Simulation summary

Crystal & Symmetry & Theory & Remark & Magnetic moment per atom [Bohr magnetons per atom] \\
\hline
Li$_3$Zr$_2$Ir$_4$Te$_{12}$ & P2/m & r²SCAN+D4 & - & 0.00 \\
ZnGa$_2$SiP$_4$ & I$\bar{4}$2m & r2SCAN & - & 0.00 \\
Y8Ga15Sb & P3m1 & r2SCAN & - & 0.00 \\
Pd2IrAsTe2 & Pnma & r2SCAN & - & 0.00 \\
Mg$_4$As$_2$Te & P6$_3$/mmc & r2SCAN & - & 0.00 \\
PtSi$_2$ & Cmce & r2SCAN & - & 0.00 \\
Ca$_8$Ge$_{15}$MoO$_{40}$ & Pm & r²SCANh & the magnetic order is undecided & 0.03 \\
Bi$_3$TaO$_7$ & C222$_1$ & HSE06 & - & 0.00 \\
ZnSnSiO$_5$ & Pnnm & r2SCAN & - & 0.00 \\
Sr$_4$SnSe$_2$S$_3$ & R$\bar{3}$m & r2SCAN & - & 0.00 \\
PtS & P4$_2$/mmc & r²SCANh & - & 0.00 \\
Ga$_6$ThTe$_8$ & P6$_3$/mmc & r²SCAN+D4 & - & 0.00 \\
KZr$_2$AsS$_2$ & P$\bar{3}$m1 & r2SCAN & - & 0.00 \\
fresnoite-type Rb$_2$V$_3$O$_8$ & - & r²SCAN+U & the magnetic order is undecided & 0.08 \\
Co$_3$IrPd$_4$ & P$\bar{3}$m1 & r2SCAN & - & 1.05 \\
Nb$_6$PtCd & Pm$\bar{3}$ & r2SCAN & - & 0.00 \\